DFT results

| crystal | symmetry | case | functional | remark | change in fault energy per 1% of sites, estimated for a dilute random solid solution [mJ/m²] |
|---|---|---|---|---|---|
| Cu | Fm-3m | Al on Cu's site at the coherent twin boundary on (111) | r2SCAN meta-GGA | this method missed its lab check | -2.6 |
| Ru | Fm$\bar{3}$m | Ge substituting for Ru at an intrinsic stacking fault (ISF) on (111) | r2SCAN (VASP) | this method missed its lab check; the reference site may not be converged | 25.0 |